First-principles data

crystal & case & method & remark & log10 of the prefactor of the reaction from the adsorbed state in s⁻¹ (250 °C) & log10 of the rate constant of the reaction from the adsorbed state in s⁻¹ (250 °C) \\
\hline
bare Cu(111) surface & reaction HfCl4 → HfCl3* + Cl* at a full inhibitor layer of p-toluidine (bound by toluidine → C7H8N* + ½ H2; 4.0 per nm²), in-plane cell area 1.48 nm², pressure of the gas 10 Pa & transition-state theory on r2SCAN+rVV10 & not checked against measurements; from a constrained structure, not a true saddle; the inhibitors move aside, over an unknown barrier; the top may be a constrained point on the way into the layer; with estimated vibrations & 13.1 & 3.2 \\